DFT results

According to r²SCAN, the point defect v_N× in VN [P-6m2] (referenced to elemental N) (remark: not checked against measurements) has an E_form of 3.8 eV.
According to r²SCAN+rVV10, atomic bromine on the bare Ru(0001) surface (0.99/nm² coverage) has a net QTAIM charge of the adsorbate of -0.36 e, a work function change upon adsorption of -0.17 eV and an absolute net spin population of the adsorbate from Hirshfeld analysis of 0.00 μ_B.
According to PBE0-D3(BJ)//ωB97X-D3(BJ), the gas-phase reaction WCl5 + Si(OH)(CH3)(OSiH3)2 → W(OSi(CH3)(OSiH3)2)Cl4 + HCl (second reactant: a molecular model of a silanol beside a methyl; surface modeled: a low-k organosilicate) (remark: not checked against measurements; strong spin-orbit coupling is left out) has a heat of reaction ΔH at 298 K of -55.0 kJ mol⁻¹.
According to ωB97M-V/SMD//B3LYP-D4, the intermediate in the aqueous cleavage of the Ga-As bond of Ga(OH)2(H2O)-AsH2 (a cluster model of GaAs) by OH⁻ (6 further explicit waters, etchant at 1 mol/L, hydrolysis; at this point: with the bond broken and no new group other than water on the metal) has a WBI(Ga–As_leaving) of 0.04, an IAO charge on the central Ga atom of 1.36 e and a leaving As atom charge (IAO) of -0.63 e.
At the transition-state theory on r²SCAN+rVV10 (no better than guessing on published processes) level, the initial uptake of tricarbonyl(trimethylenemethane)ruthenium with no inhibitor on uncovered Ru(0001) vs. AlN(0001) with fractional coverages of 0.75 for NH2 and 0.25 for NH3 on the outermost Al sites (gas-phase precursor at a pressure of 10 Pa) (remark: this method missed its lab check on sticking probabilities; first steps on ideal surfaces, not a film's selectivity; this approach missed its lab check on selectivity; uptake on AlN may be too low; uptake on Ru(0001) may be too high) shows a base-10 logarithm of the uptake rate on Ru(0001) relative to AlN at 150 °C of 19.8, a base-10 logarithm of the uptake rate on Ru(0001) relative to AlN at 250 °C of 16.8 and a base-10 logarithm of the uptake rate on Ru(0001) relative to AlN at 350 °C of 14.6.
According to a collision-limit estimate on r²SCAN-D4//PBE0-D3(BJ) with Lindemann falloff, the gas-phase reaction Sc(MeCp)3 → Sc(MeCp)2 + MeCp (remark: not checked against measurements) has an upper-limit log10 k (k in s⁻¹) at 300 °C with 100 Pa of N2 as bath gas of -4.7.
At the r²SCAN ΔSCF on HSE06 geometries level, an O atom (bonded to 2 Si at 1.66 to 1.68 Å with an angle of 120°; 1.5 Å from the defect's centre; 0.3 Å into the Si from the interface) at a Si vacancy (charge 0; 1.0 Å into the Si from the interface) in a stack of SiO2 on Si(110) (remark: atoms' shifts narrowly missed their lab check; one small model of the interface; atoms move off their sites) shows an O 1s binding energy shift with respect to the same atom without the defect of 0.22 eV.
At the HSE06 on r²SCAN geometries level, an O atom (bonded to 2 Ga and 1 Zn; to 2 Ga and 2 Zn without the defect; 2.87 Å from the defect) at an O vacancy holding one H (charge -1; as H on metal; the missing O was bonded to 1 In, 1 Ga and 1 Zn; nearest metals Ga at 2.1 Å, Zn at 2.3 Å, Zn at 3.1 Å, In at 3.4 Å and Zn at 3.5 Å) in In-Ga-Zn oxide (amorphous, 1:3:6 metal atomic ratio) (remark: such values missed their lab check; a learned potential made the glass; it may ionize in a larger cell; metals trap two of the electrons, and in HSE06 such forms are almost never as stable as charge +1) shows a NQCC C_Q for ¹⁷O of 4.37 MHz.
According to ωB97X-D3(BJ), a ligand-transfer intermediate in the gas-phase reaction ZrF4 + Al(CH3)2Cl → ZrClF3 + Al(CH3)2F (S = 0, new bonds formed and old bonds not yet broken) has a distance between the Al and F atoms that become bonded in the reaction of 1.80 Å and a Mayer bond index of the Al-F bond that the reaction creates of 0.59.
According to harmonic transition-state theory on r²SCAN+rVV10//rev-vdW-DF2, the reaction cyclo[CH(Si)CHCHCHCH]* → (Cp)* + Si* on Si-terminated tetragonal MoSi2(112) (remark: the same calculation in rev-vdW-DF2 missed its lab check on barriers; the surface itself rearranges) has a lg(k_rev/s⁻¹) at 300 °C, site-normalised, unit coverages of 9.4.
According to LAK on r²SCAN geometries, an O atom (bonded to 2 In and 1 Ga; 2.73 Å from the defect) at an O vacancy holding one H (charge -1; as H on metal; the missing O was bonded to 4 In; nearest metals In at 2.1 Å, In at 2.3 Å, In at 2.3 Å, In at 2.6 Å and Ga at 3.1 Å) in amorphous In-Ga oxide (In:Ga = 1:1) (remark: such values missed their lab check; a learned potential made the glass; it may ionize in a larger cell; metals trap two of the electrons, and in HSE06 such forms are almost never as stable as charge +1) has a NQCC C_Q for ¹⁷O of 5.53 MHz.
According to HSE06-D3(BJ)//r²SCAN+rVV10, the reaction GeCl4(g) → GeCl3* + Cl* (dissociative adsorption; the two halves go to facing atoms of two dimer rows) at whichever two nearby dimer atoms give the lowest path (bare Ge and bare Ge) on clean Ge(001)-(2×1) (2.56 nm² surface cell) (remark: not checked against measurements) has an E_ads before reaction (negative = bound) of -0.65 eV, a reaction energy relative to the separated reactants of -2.17 eV and an E(product, best site found) − E(separated reactants) of -2.67 eV.
According to RPBE//r²SCAN+rVV10, the removal of one surface atom as SiH2(g) on H-adsorbed Si(100) (θ = 6.8 H/nm², clean starting surface: p(2×2), buckled dimers) (1.18 nm² surface cell) (remark: not checked against measurements; an upper bound) has an E_removal (easiest site found, any ligands from the surface) of 5.65 eV.
At the r²SCAN level, an O atom (bonded to 1 In, 2 Ga and 1 Zn; 3.31 Å from the defect) at interstitial H (charge -1; as H on metal; nearest metals Ga at 1.7 Å, Zn at 1.7 Å, In at 3.0 Å, Ga at 3.0 Å and In at 3.2 Å) in In-Ga-Zn oxide (amorphous, 2:2:1 metal atomic ratio) (remark: such values missed their lab check; a learned potential made the glass; usually not the lowest form at this charge; includes a lasting rearrangement of the glass) shows a NQCC C_Q for ¹⁷O of 3.05 MHz and a quadrupole asymmetry parameter η of 0.36.
According to CCSD(T)//ωB97X-D3(BJ), gaseous GaF (name: gallium monofluoride) has a VIE of 10.73 eV.
At the r²SCAN+rVV10 level, the reaction B-O + H2O → B-OH + H-O of one molecule with one B-O bond in Si28B6P4O75 glass (a borophosphosilicate with Si, B and P in the atomic proportions 14:3:2) (at a representative 1.35 Å B–O bond, attacked B coordinated by 3 O, leaving O by 1 B and 1 Si, B–O–Si angle 142°) (remark: this method missed its lab check on reaction energies; the glass is a bond-switching model) shows a reaction energy ΔE referenced to the isolated molecule and the bare glass, negative if favorable of -0.25 eV.
According to rev-vdW-DF2//PBE0-D3(BJ), the gas-phase reaction NH2CH2CH2NH2 → CH2CHNH2 + NH3 (remark: not checked against measurements) has a ΔH_rxn at 298 K of 22.5 kJ mol⁻¹.
According to ωB97M-V/C-PCM//B3LYP-D4 with no outer waters, the aqueous half-reaction [Pd(OH)4(H2O)2] + 2 H⁺ + 2 e⁻ ⇌ [Pd(OH)2(H2O)2] + 2 H2O (remark: the same calculation in ωB97M-V/SMD missed its lab check) has an E° vs SHE of 1.64 V.
At the r²SCAN+rVV10 level, an epitaxial Ag film lattice-matched in plane to bare W-terminated WC(0001) (1-ML overlayer) shows a work function Φ of 4.94 eV, a shortest interfacial bond length to substrate W of 2.90 Å, a net atomic charge from Bader analysis, per first-layer atom of -0.19 e, a layer-resolved Hirshfeld spin moment per atom of the top layer, absolute value of 0.00 μ_B and a d-band center of the top layer relative to the Fermi level of -4.37 eV.
According to rev-vdW-DF2//r²SCAN+rVV10, the reaction OH(surface) + 1/2 Cl2(g) → Cl(surface) + 1/2 O2(g) + 1/2 H2(g) on α-cristobalite SiO2(101) with 4.9 single silanols per nm², after replacing 4.9 OH per nm² by Cl (1.63 nm² surface cell) (remark: not checked against measurements) has an average ΔE of reaction over the coverage range from zero to the present coverage of 1.74 eV.
According to scalar-relativistic LDA, a free pair of neutral potassium and xenon atoms (lowest state found, E(AB) − E(A) − E(B)) (remark: not checked against measurements) has an energy relative to the separated atoms at R = 1.2 Å of 94.34 eV, an energy relative to the separated atoms at R = 1.3 Å of 67.24 eV, an energy relative to the separated atoms at R = 1.4 Å of 49.11 eV, an energy relative to the separated atoms at R = 1.5 Å of 35.98 eV, an energy relative to the separated atoms at R = 1.6 Å of 26.57 eV and an energy relative to the separated atoms at R = 1.8 Å of 14.46 eV.
According to HSE, interstitial Cr in rutile TiO2 [P42/mnm] (remark: a lower state may be missing; less sure for a partly filled d or f shell; the host's gap is unsure; this method missed its lab check) has a (+4/+3) defect level above the top of the valence band of 1.23 eV, a (+4/+3) defect level below the bottom of the conduction band of 2.18 eV, a (+3/+1) defect level above the top of the valence band of 3.25 eV, a (+3/+1) defect level below the bottom of the conduction band of 0.16 eV, a (+1/0) defect level above the top of the valence band of 3.29 eV and a (+1/0) defect level below the bottom of the conduction band of 0.12 eV.
At the GGA-PBEsol level, grain-boundary Th in fcc Ir, S11 (113)[1-10] symmetric tilt boundary (A = 0.86 nm² per solute) (remark: only its sign in r2SCAN was checked against measurements) shows a ΔW_sep per solute atom (Rice-Wang), solute at the most stable site of either fracture surface, negative for embrittlement of -3.71 eV.
At the r²SCAN+rVV10 level, hexagonal wurtzite AlN containing boron on 8.33% of cation sites, arranged as whole columns along [0001] (supercell of Al44B4N48, σij = 0 for all components) shows an average Bader charge of Al of 2.50 e, an average Bader charge of B of 2.21 e and an average Bader charge of N of -2.48 e.
At the PBE0-D3(BJ)//ωB97X-D3(BJ) level, the dissociation of AlOF into AlO and F in the gas phase (remark: not checked against measurements) shows a BDE(0 K) of 5.67 eV.
At the ωB97X-D3(BJ) level, gaseous MeCpH⁺ (doublet, cation of: 1-methylcyclopentadiene) shows a shortest distance between bonded carbon and hydrogen atoms of 1.092 Å, a largest carbon–hydrogen bond length of 1.106 Å, a C-C bond length (min.) of 1.396 Å and a longest C–C bond of 1.502 Å.
According to ωB97M-V//r²SCAN+rVV10 with a CCSD(T) cluster correction, the reaction SiCl2(g) → SiCl2* (addition to dangling bonds; one Si atom bonds to the bare site) at a bare Si atom on otherwise H-covered 4H-SiC(11-20) (a neighbouring C bears H, 1.07 nm² cell) (remark: not checked against measurements) has a reaction energy relative to the separated reactants of -1.76 eV.
According to r²SCAN + Landauer transport, the hcp Ru(0001) / 4 atomic planes of CsCl-type NiAl(110) / hcp Ru(0001) junction (ordered bottom → top, 13:7:13 lateral supercell, strained ≤1.5%, close-packed directions in parallel) (remark: this method missed its lab check on sharp joins of pure metals; an idealized interface) has a RA of 2.21 fΩ m², an average reflection probability R of 78.9 % and a Landauer conductance per unit area of 0.3564 ×10¹⁵ S/m².
According to harmonic transition-state theory on rev-vdW-DF2, the reaction AlH(Me-amd)* → Al(Me-amd)* + H* on Al/Co-terminated CoAl(110) (Me-amd: N,N'-dimethylacetamidinate) (remark: this method missed its lab check on barriers) has a lg(k_rev/s⁻¹) at 300 °C, site-normalised, unit coverages of 12.2.
At the rev-vdW-DF2 level, the reaction SiBrCl* → SiBr* + Cl* on Si-terminated C49-TiSi2(021) (axes a < c < b) (remark: not checked against measurements) shows an energy change of the surface reaction, each species adsorbed on its own of -0.73 eV.
According to HSE06-D3(BJ)//r²SCAN+rVV10, the reaction Ru(EtCp)2 → C14H17Ru* + H* (by C-H scission; Ru(EtCp)2 = bis(ethylcyclopentadienyl)ruthenium) at a full inhibitor layer of acetic acid (bound by AcOH + OH* → C2H3O2* + H2O; 5.6 per nm²) on Cu2O(100) with 5.6 bridging OH/nm² (model of native copper oxide) (1.43 nm² supercell) (remark: not checked against measurements; its electronic state is in doubt; other bonds change too) has a ΔE, separated reactants → adsorbed products of 2.49 eV.
According to RPBE + transition-state theory with r²SCAN vibrations, the Hf vacancy on Al-terminated D022 Al3Hf(112) (surface atoms displaced to the lowest-energy structure found in the as-cut cell) (remark: the same calculation in r2SCAN missed its lab check on pure metals' adatoms; may not be converged with the cell's size; an unusually large prefactor, for which the harmonic approximation is untested) has a base-10 logarithm of the defect diffusion coefficient (cm²/s) parallel to [11-1] at 300 °C of -36.2.